DFT results

Compound  Space group  Case  Functional  Remark  Result
a-In–Ga–Zn–O with cation ratio In:Ga:Zn = 2:1:1  -  Ga atom (with a share of the trapped electrons; neighbours O at 1.83, 1.87 and 1.91 Å; nearest metal Ga at 2.64 Å; 1.58 Å from the defect) at an O vacancy (charge 0; the missing O was bonded to 1 In and 2 Ga; nearest metals Ga at 1.6 Å, Ga at 1.6 Å, In at 2.1 Å, Zn at 3.2 Å and In at 3.2 Å)  HSE06 ΔSCF on r²SCAN geometries  not checked against measurements; a learned potential made the glass  Ga 2p core-level binding energy shift relative to the Ga average in the defect-free film -0.17 eV
Si(CH3)2(CHCH2)* → Si(CH3)(CHCH2)* + CH3* on Cu(111)  -  -  optB88-vdW//rev-vdW-DF2  not checked against measurements  ΔE_rxn (species adsorbed separately) 1.06 eV
amorphous In-Ga-O with In:Ga = 2:1  -  In atom (with a share of the trapped electrons; neighbours O at 2.14, 2.16, 2.23 and 2.24 Å; nearest metal In at 2.90 Å; 1.81 Å from the defect) at an O vacancy (charge 0; the missing O was bonded to 2 In and 1 Ga; nearest metals In at 1.5 Å, In at 1.8 Å, Ga at 1.9 Å, Ga at 3.5 Å and In at 3.6 Å)  r²SCAN ΔSCF  not checked against measurements; a learned potential made the glass  In 3d core-level binding energy shift relative to the In average in the defect-free film -0.37 eV
reaction Ru(EtCp)(dmpd)* → Ru(CH3C(CH)CHC(CH2)CH3)(EtCp)* + H* on Ru(0001) precovered with 10.1 H per nm²  -  1.59 nm² cell, dmpd: 2,4-dimethylpentadienyl  harmonic transition-state theory on rev-vdW-DF2  this method missed its lab check on clean surfaces' barriers; the search may have missed a lower arrangement of the layer; may be too fast, as any rise to the separated fragments isn't counted  log10 of the forward rate constant in s⁻¹ at 200 °C 8.3; log10 of the forward rate constant in s⁻¹ at 300 °C 9.2; log10 of the forward rate constant in s⁻¹ at 400 °C 9.7
Ta  Im-3m  free-standing 1.17 nm thick (110) film, 5 atomic layers, with 6.5 Cl atoms/nm² adsorbed in an ordered layer on the top face, 300 K, current along [1-1-1]  RPBE on rescaled r²SCAN geometries  not checked against measurements  ballistic electrical conductance per unit width with a rigid -0.2 eV shift of the Fermi level 17.5 G₀/nm; ballistic electrical conductance per unit width with a rigid -0.1 eV shift of the Fermi level 16.5 G₀/nm; ballistic electrical conductance per unit width with a rigid +0.1 eV shift of the Fermi level 15.6 G₀/nm; ballistic electrical conductance per unit width with a rigid +0.2 eV shift of the Fermi level 14.8 G₀/nm
wurtzite AlN with Sc on 16.7% of the cation sites  -  (0001) film at +3% biaxial strain, one quasi-random Al40Sc8N48 cell, single domain  r²SCAN+rVV10  not checked against measurements  piezoelectric strain coefficient d33,f of a clamped thin film, normal to the film plane 14.02 pm/V
gaseous Ga(CF3)3  -  name: tris(trifluoromethyl)gallium  ωB97M-V without VV10//ωB97X-D3(BJ)  not checked against measurements  mean static electronic polarizability ⟨α⟩ 10.8 Å^3
sapphire (alumina)  -  C–C complex (C_Al–C_Al), charge state +2  DFT-r2SCAN  -  q_Bader(O) averaged over 2 atoms 4.4 Å from the defect center -1.67 e; net Bader charge of one aluminum atom located 4.5 Å from the centre of the defect 2.50 e; q_Bader(Al) averaged over 2 atoms 4.6 Å from the defect center 2.51 e